{"formula": "α-cristobalite SiO₂(101) with 4.9 Q³ silanols/nm²", "case": "surface O atom (bonded to H, and to Xe of the adsorbate; accepting an H bond from O, donating an H bond to O; 1.4 Å above the adsorbate-free surface's top heavy atom) beside reacted XeF2 (split into FHOXe (with OH from the slab, with no bond to the surface) and F (on Si)), adsorbed at an areal density of 0.61/nm²", "xc": "PBEsol ΔSCF on r2SCAN+rVV10 geometries", "remark": "its lab check passed, but had no case like this; other products may be lower", "O 1s XPS binding energy referred to the vacuum level of the surface before adsorption and calibrated to a single measured peak [eV]": 537.61, "O 1s core-level shift with respect to the substrate line [eV]": -0.33}
{"formula": "a-Al₂O₃ with OH coverage of 7.2 nm⁻²", "case": "surface O atom (bonded to H and Al, and to Si of the adsorbate; donating an H bond to Cl; 0.4 Å below the adsorbate-free surface's top heavy atom) beside reacted Si(nPr)Cl3 (split into C3H7Cl2Si (on O) and Cl (with no bond to the surface)), adsorbed at an areal density of 0.90/nm²", "xc": "HSE06 ΔSCF on r2SCAN+rVV10 geometries", "remark": "its lab check passed, but had no case like this; one small patch, and a learned potential made the glass; the surface is metastable, as it has a lower form; other products may be lower", "O 1s XPS binding energy referred to the vacuum level of the surface before adsorption and calibrated to a single measured peak [eV]": 538.07, "O 1s core-level shift with respect to the substrate line [eV]": 2.08}
{"formula": "hydroxylated monoclinic HfO₂(-111) surface (2.3 terminal OH/nm², 2.3 bridging OH/nm²)", "case": "surface O atom (bonded to 2 Hf, and to C of the adsorbate; 0.7 Å below the adsorbate-free surface's top heavy atom) beside intact adsorbed Mo(CO)6, adsorbed at an areal density of 0.76/nm²", "xc": "r2SCAN ΔSCF on r2SCAN+rVV10 geometries", "remark": "its lab check passed, but had no case like this; a bond of the surface opens", "O 1s XPS binding energy referred to the vacuum level of the surface before adsorption and calibrated to a single measured peak [eV]": 536.69, "O 1s core-level shift with respect to the substrate line [eV]": 1.49, "initial-state part of BE(O 1s) − BE(substrate O 1s) [eV]": 1.02, "relaxation contribution to the O 1s chemical shift with respect to the substrate peak [eV]": 0.47}
{"formula": "Si(110) with a full monolayer of H, one bound to each top Si atom", "case": "O atom (in Cl2HMoO2; bonded to Mo, and to Si of the surface) of reacted MoO2Cl2 (turned into Cl2HMoO2 (with H from the slab, on Si)), adsorbed at an areal density of 0.80/nm²", "xc": "HSE06 ΔSCF on r2SCAN+rVV10 geometries", "remark": "its lab check passed, but had no case like this; other products may be lower; less sure, as electrons probably drifted into a level that the hole pulls down", "O 1s XPS binding energy referred to the vacuum level of the surface before adsorption and calibrated to a single measured peak [eV]": 536.11}
{"formula": "a-InGaZnO₄ with OH coverage of 6.9 nm⁻²", "case": "surface O atom (bonded to H, Zn and Ga; donating an H bond to F; 0.5 Å below the adsorbate-free surface's top heavy atom) beside reacted HF (split into F (on Ga) and H (on O)), adsorbed at an areal density of 0.86/nm²", "xc": "PBEsol ΔSCF on r2SCAN+rVV10 geometries", "remark": "its lab check passed, but had no case like this; one small patch, and a learned potential made the glass; the surface is metastable, as it has a lower form; other products may be lower", "O 1s XPS binding energy referred to the vacuum level of the surface before adsorption and calibrated to a single measured peak [eV]": 536.51, "O 1s core-level shift with respect to the substrate line [eV]": 1.86}
{"formula": "Ir(111) slab with a p(2×2) array of O adatoms in threefold fcc positions (¼ monolayer)", "case": "surface O atom (bonded to Ir, and to C of the adsorbate; 0.8 Å above the adsorbate-free surface's top heavy atom) beside intact adsorbed CoCp(CO)2, adsorbed at an areal density of 0.98/nm²", "xc": "r2SCAN ΔSCF on r2SCAN+rVV10 geometries", "remark": "its lab check passed, but had no case like this; partly dissociated, with a bond stretched by over 18%; at best metastable, as a reacted form is lower; a bond of the surface opens", "O 1s BE (vs. EF, one-point calibration to experiment) [eV]": 530.21}
{"formula": "pristine molybdenum (110) substrate", "case": "O atom (bonded to H, and to 3 Mo of the surface) of intact adsorbed OH, adsorbed at an areal density of 0.89/nm²", "xc": "RPBE ΔSCF on r2SCAN+rVV10 geometries", "O 1s BE (vs. EF, one-point calibration to experiment) [eV]": 532.36}
{"formula": "GaN(0001) with 75% OH and 25% H₂O on the top-layer Ga sites", "case": "surface O atom (bonded to 2 H and Ga; donating an H bond to Cl, donating an H bond to O; level with the adsorbate-free surface's top heavy atom) beside the adsorbed product of the step O-H* + HfCl4 → O-HfCl3* + HCl, adsorbed at an areal density of 0.95/nm²", "xc": "PBEsol ΔSCF on r2SCAN+rVV10 geometries", "remark": "its lab check passed, but had no case like this; the slab has an unscreened polarization field; the surface is metastable, as it has a lower form; the slab's own field lowers the top's lines by roughly 0.2 eV against the substrate's; the product may have lower forms", "O 1s XPS binding energy referred to the vacuum level of the surface before adsorption and calibrated to a single measured peak [eV]": 538.05}
{"formula": "a-Ta₂O₅ with OH coverage of 4.7 nm⁻²", "case": "surface O atom (bonded to H and Ta, and to Al of the adsorbate; 2.2 Å below the adsorbate-free surface's top heavy atom) beside the adsorbed product of the step O-H* + AlMe3 → O-AlMe2* + CH4, adsorbed at an areal density of 0.79/nm²", "xc": "HSE06 ΔSCF on r2SCAN+rVV10 geometries", "remark": "its lab check passed, but had no case like this; one small patch, and a learned potential made the glass; the surface is metastable, as it has a lower form; the product may have lower forms", "O 1s XPS binding energy referred to the vacuum level of the surface before adsorption and calibrated to a single measured peak [eV]": 536.60, "O 1s core-level shift with respect to the substrate line [eV]": 1.28}
{"formula": "amorphous Al₂O₃ sandwiched between two Ru(0001) electrodes", "case": "mean line of the regular O atoms 3 to 5.5 Å from the metal in the amorphous Al2O3 in a stack", "xc": "PBEsol ΔSCF on r2SCAN geometries", "remark": "one small model of the interface; the stack has a lower, rebuilt form; the oxide's binding energies are probably too high", "O 1s BE (vs. EF, calibrated to one measured line) [eV]": 531.41}